Calculated properties

arsenic(III) selenide (As2Se3) in C2/m, No. 12, P-for-As substitution, 4i Wyckoff site, 3 Se neighbours, mean distance 2.47 Å by HSE06 (remark: this charge state isn't settled) → nearest-neighbour P–Se distance, charge state 0 2.27 Å, off-centre displacement of the P atom at charge 0 0.12 Å, nearest-neighbour P–Se distance, charge state -2 2.27 Å, off-centre displacement of the P atom at charge -2 0.71 Å, nearest-neighbour P–Se distance, charge state -4 2.26 Å, off-centre displacement of the P atom at charge -4 0.72 Å
amorphous In-Ga-Zn-O (In:Ga:Zn = 2:1:2), nearest metal to an H on metal at interstitial H (charge -1) by r2SCAN ΔSCF (remark: not checked against measurements; a learned potential made the glass; without the cell's charged background, about 0.2 eV higher per unit of positive charge; some sites aren't minima in HSE06; some sites include a lasting rearrangement of the glass; most sites probably have a lower form) → ΔEB(In 3d) relative to the In average in the defect-free film (mean of 4 sites where the atom is In) -0.12 eV, lowest In 3d binding energy shift among 4 In sites with respect to the In average in the defect-free film -0.43 eV, In 3d chemical shift with respect to the average In 3d binding energy in the defect-free film, highest of 4 sites where that atom is indium 0.17 eV
gas-phase dissociation InMe(PH3) → InMe + PH3 by r2SCAN-D4//ωB97X-D3(BJ) (remark: not checked against measurements) → BDE at 0 K 0.17 eV
antipolar orthorhombic (Pbca) Hf0.5Zr0.5O2 with Ga on 6.25% of the cation sites and compensating vacancies on 1.56% of the O sites, clamped to the polar phase's (001) plane at +3% biaxial strain, in its own lowest orientation, one quasi-random Hf15Zr15Ga2O63 cell by r²SCAN (remark: not checked against measurements) → shortest edge length of the pseudo-cubic unit cell 4.898 Å, intermediate-length cell edge in the pseudocubic setting 5.189 Å, longest pseudocubic lattice parameter 5.422 Å
N-decorated bcc Mo Σ11(332)[1-10] symmetric tilt GB, segregant areal density 1.07 nm^-2 by PBEsol (remark: the same calculation in r2SCAN missed its lab check) → min. E_seg, E(most stable segregation site) − E(most stable site in bulk Mo) -2.26 eV
disilicon dinitride oxide (Si2ON2) in Cmc2_1, No. 36, Ag-for-Si substitution by DD-RSH-CAM → ZPL position for electron capture by a center of charge -1 4.62 eV, Franck–Condon shift for electron capture at charge -1 0.75 eV, average vibrational quantum for electron capture by a centre of charge -1 106 meV, lower-bound estimate of the Huang–Rhys parameter S for electron trapping in charge state -1 7.1, classical barrier for electron capture by multiphonon emission at a center of charge -1 5.00 eV, free-to-bound emission peak (radiative electron capture, initial q = -1) 3.87 eV
melt-quenched amorphous InGaZnO4 (quench rate 3 K/ps), Zn atom (bonded to 5 O; 3.43 Å from the defect) at an O vacancy (charge 0; the missing O was bonded to 2 In and 1 Ga; nearest metals Ga at 1.6 Å, In at 1.8 Å, In at 2.4 Å, Ga at 3.3 Å and Zn at 3.4 Å) by r²SCAN (remark: not checked against measurements; a learned potential made the glass; with the core hole its sign may differ) → initial-state ΔBE(Zn 1s) vs. the Zn mean in the defect-free film 0.45 eV, initial-state Zn 1s core-level binding energy shift relative to the same atom in the defect-free structure 0.07 eV
gaseous AuMe(CNMe)⁻, doublet, anion of: methyl(methyl isocyanide)gold by ωB97X-D3(BJ) → zero-point energy 2.193 eV
amorphous indium gallium oxide with an atomic In:Ga ratio of 3:1, 108 O atoms, defect-free, melt-quenched sample 2 by LAK on r2SCAN geometries (remark: such values missed their lab check; a learned potential made the glass) → overall mean magnitude of the ¹⁷O NMR quadrupolar coupling C_Q 3.43 MHz, mean absolute ¹⁷O C_Q of the 53 OM3 sites (M = metal) 4.41 MHz, mean absolute ¹⁷O C_Q of the 55 OM4 sites (M = metal) 2.48 MHz
amorphous In-Ga-Zn-O (In:Ga:Zn = 1:2:1), O atom (bonded to 3 Ga; 3.74 Å from the defect) at interstitial H (charge -1; as H on metal; nearest metals Ga at 1.6 Å, Zn at 2.1 Å, Ga at 2.7 Å, Ga at 3.1 Å and Ga at 3.2 Å) by r²SCAN (remark: such values missed their lab check; a learned potential made the glass; usually not the lowest form at this charge; includes a lasting rearrangement of the glass) → ¹⁷O C_Q 5.61 MHz, quadrupolar asymmetry 0.17
clean (111) facet of Cu, reaction [C4H9S]* + Hf(NEtMe)4 → NEtMe* + [C4H9S]Hf(NEtMe)3* (Hf(NEtMe)4 = tetrakis(ethylmethylamido)hafnium) at a full inhibitor layer of butanethiol (bound by BuSH → C4H9S* + ½ H2; 6.1 per nm²), less one molecule per cell,, 1.48 nm² periodic slab model by optB88-vdW//r2SCAN+rVV10 (remark: not checked against measurements; a product has no bond to the surface, and might desorb; a surface atom is drawn up, over an unknown barrier) → adsorbed-product state energy with respect to the isolated reactants 0.89 eV
reactant complex of the gas-phase oxidative addition RhCp(CO) + SiH2Cl2 → Rh(SiH2Cl)CpCl(CO), S = 0 by ωB97M-V//ωB97X-D3(BJ) (remark: not checked against measurements) → H(298 K) − ΣH(free reactants, 298 K) -72.6 kJ mol⁻¹